Simulation summary

Compound, Space group, System, Method, Remark, Result, lab value
triclinic Li3 O10 Ti2 V3, P1, -, r2SCAN+U, -, bulk modulus 95 GPa, -
delafossite AgScO2, R-3m, -, G₀W₀@r2SCAN, -, "calculated excess of the least direct gap over the band gap by G0W0, before the exciton 0.61 eV", -
BrF5, Cmc21, -, HSE06+D3, -, calculated least direct gap 5.87 eV; calculated band gap with spin-orbit coupling 5.76 eV; density 3.02 g/cm³; energy above competing phases -126 meV/atom, density 3.09 g/cm³ (212 K)
trigonal Al1 Co3 Mn2, P-3m1, -, r²SCAN, -, shear modulus 117 GPa; Young's modulus 294 GPa, -
MgAlCrS4, Pnma, -, r2SCAN+rVV10, -, calculated band gap 2.08 eV, -
rhombohedral Ca2 Na5, R-3m, -, GGA-PBEsol, -, formation energy 0.02 eV per atom, -
Ca2InN, Cmcm, "wavelength: 633, thickness: 10", "PBEsol, for the best-conducting or the mean polarisation", above a zero of ε1 at 0.37 eV that is too damped to count, energy of the lowest plasmon for the best-conducting or the mean polarisation 10.80 eV, -
cubic CoSbS (cobalt antimony sulfide), P2_13, "temperature: 600, carriers: electrons, doping: 19", r²SCAN, -, "ratio of the best axis's peak power factor with electrons at 600 K by AMSET to the worst axis's at that doping 1.0; peak figure of merit with electrons at 600 K for an assumed lattice 1.78; electrons' deformation potential 2.0 eV; electronic permittivity, as AMSET was given it 20.7", -
Na2ZnSi3O8, P21, -, HSE, -, magnetic moment 0.00 μB per atom, -
alpha-molybdenum ditelluride, -, -, "r2SCAN with independent particles and HSE06's gap, where absorption reaches 1 per μm", "by direct transitions alone, 0.31 eV above the indirect gap", photon energy at which absorption reaches 1 per μm 1.44 eV, -
monoclinic In1 S6 Sc3, C2/c, "temperature: 900, bands: hse06, carriers: holes, doping: 19", perturbation theory (r2SCAN), -, "electronic permittivity, as AMSET was given it 7.0", -
chalcopyrite silver aluminum telluride, -, -, "at 0 K, r2SCAN", -, largest clamped Pockels coefficient r 4.61 pm/V; clamped n³r over the permittivity along the field in the best direction 10.09 pm/V; largest clamped n³r 95.9 pm/V, -
ScCu4Hg, F-43m, -, r²SCAN, -, volume 14.2 Å³ per atom, -
La4As3S, Cmmm, -, r²SCAN, -, "resistivity at 300 K of a square wire 8 nm wide in r2SCAN, with any correction for spin-orbit coupling 50.4 μΩ cm; Drude lifetime of the electrons at 300 K in r2SCAN, with any correction for spin-orbit coupling 18.4 fs; phonon-limited resistivity at 77 K by Ziman's formula in r2SCAN, with any correction for spin-orbit coupling 3.81 μΩ cm; plasma energy in r2SCAN, with any correction for spin-orbit coupling 3.29 eV; rise of the phonon-limited resistivity with temperature at 300 K in r2SCAN, with any correction for spin-orbit coupling 0.360 % per K; ratio of the highest to the lowest resistivity by direction 1.02", -
cubic ordered Mg0.25Zn0.75S, P-43m, (210) face, r²SCAN, -, surface energy 0.76 J/m², -
tetragonal In1 Sn3 Te4, P4/mmm, -, r2SCAN+rVV10, -, formation energy -0.30 eV per atom, -
CuAu-ordered copper gallium sulfide, -, -, HSE, -, calculated band gap 1.74 eV, CuGaS2 (phase not stated): band gap 2.4 eV (approximate)
monoclinic Cd2 Hf1 O4, C2/m, -, r²SCAN, -, lattice thermal conductivity along a at 300 K by the Boltzmann equation in r2SCAN 3.09 W/(m K); lattice thermal conductivity along b at 300 K by the Boltzmann equation in r2SCAN 7.63 W/(m K); lattice thermal conductivity along c at 300 K by the Boltzmann equation in r2SCAN 4.58 W/(m K); free path beyond which half of the heat is carried at 300 K by the Boltzmann equation in r2SCAN 11.1 nm; mean lattice thermal conductivity with one isotope of each element at 300 K by the Boltzmann equation in r2SCAN 5.07 W/(m K); share of the heat-carrying phonons' scattering that is by four-phonon collisions at 300 K by the Boltzmann equation in r2SCAN 15.3 %, -
tetragonal As4 Be1 Cd1 Ge2, I-4, -, r2SCAN+rVV10, -, calculated band gap 0.64 eV, -
rhombohedral N1 S1 Sc2, R-3m, spin-orbit: if heavy, r²SCAN, -, "phonon-limited resistivity at 300 K along the best direction in r2SCAN, with any correction for spin-orbit coupling 21.53 μΩ cm; ratio of the highest to the lowest resistivity by direction in r2SCAN, with any correction for spin-orbit coupling 1.81; phonon-limited resistivity at 77 K by Ziman's formula in r2SCAN, with any correction for spin-orbit coupling 1.43 μΩ cm; rise of the phonon-limited resistivity with temperature at 300 K 0.443 % per K; Drude lifetime of the electrons at 300 K in r2SCAN, with any correction for spin-orbit coupling 10.3 fs; plasma energy in r2SCAN, with any correction for spin-orbit coupling 4.33 eV", -
monoclinic Hf2 O1 Zr1, Cc, -, "Meep, on r2SCAN", -, contrast of the mask's dense lines 95.8 %; mask's difference in best focus between two pitches 7.3 nm, -
tetragonal Ba1 Cu2 O2, I4_1/amd, temperature: 300, HSE, -, lattice thermal conductivity in its best direction at 300 K by the Boltzmann equation in HSE06 2.85 W/(m K); mean lattice thermal conductivity with one isotope of each element at 300 K by the Boltzmann equation in HSE06 2.53 W/(m K); share of the heat-carrying phonons' scattering that is by four-phonon collisions at 300 K by the Boltzmann equation in HSE06 17.1 %; free path beyond which half of the heat is carried at 300 K by the Boltzmann equation in HSE06 9.4 nm; lattice thermal conductivity along a at 300 K by the Boltzmann equation in HSE06 2.85 W/(m K); lattice thermal conductivity along b at 300 K by the Boltzmann equation in HSE06 2.85 W/(m K), -
orthorhombic B2 Nb1 O6 Tl1, Pna2_1, gap: own, "r2SCAN, with independent particles", -, highest principal long-wave refractive index 2.02; energy of the single oscillator that stands for its dispersion 7.2 eV, -
trigonal Fe2 Zn1, P-3m1, -, r2SCAN+rVV10, -, width of the hyperbolic range of photon energy 0.00 eV; chroma C* 2; lightness L* 77; redness a* 1; yellowness b* -2; least plasma energy over polarisations 6.47 eV, -
orthorhombic Cu1 K1 Sc1 Te3, Cmcm, -, r²SCAN, -, bulk modulus 24 GPa, -
Sc8C3N, R-3m, -, r²SCAN, -, mean ε2 of the transitions between bands from 800 to 2500 nm 16.8; mean absorption of a small sphere in water from 700 to 1350 nm 7.6 μm² per μm³; mean absorption of a small sphere in water from 400 to 700 nm 20.0 μm² per μm³, -
Sc3AsTe2, R-3m, -, r2SCAN+rVV10, -, bulk modulus 78 GPa, -
rhombohedral CaZr(BO3)2 (calcium zirconium borate), R-3, -, r²SCAN, -, volume 11.3 Å³ per atom, -
LaPtIn, P-62m, -, GGA-PBEsol, -, formation energy -0.97 eV per atom, -
CdAlSbS, R3m, -, "AMSET without the carriers' screening of phonons (r2SCAN's bands fitted to HSE06's, with spin-orbit coupling)", -, share of polar phonons in the pure crystal's scattering of electrons at 600 K 98 %; ratio of the best axis's peak power factor with electrons at 600 K by AMSET to the worst axis's at that doping 1.4; peak power factor with electrons at 600 K by AMSET along the best axis 7.4 μW/(cm K²); conductivity with 10¹⁹ electrons per cm³ at 600 K by AMSET 147 S/cm; mobility with 10¹⁹ electrons per cm³ at 600 K by AMSET 92 cm²/(V s), -
BaCdO2, Pnma, "temperature: 300, carriers: electrons, doping: 19", phonons at Γ and the response to a field (r2SCAN+rVV10), -, "static permittivity, as AMSET was given it 16.4; polar phonon's effective energy 52 meV", -
rhombohedral Li2 Nb1 O6 Ta1, R3, -, HSE, -, formation energy -2.73 eV per atom, -